When Ba2RuTaO6 (Fm-3m, No. 225) is calculated with TPSS, the net spin moment is 0.10 μ_B/atom.
We ran WC on ordered CrHf0.5Zr0.5N2 (Cmmm, No. 65) (-4.5% biaxial strain in (001), no Poisson relaxation) and found that its net spin moment is 0.65 μ_B/atom.
We ran GGA-PBEsol on RhPtCu2 (P4/mmm) and found that its net spin moment is 0.22 μ_B/atom.
When a freestanding sheet of MnCl2 is calculated with GGA-PBE, the net spin moment is 1.67 μ_B/atom.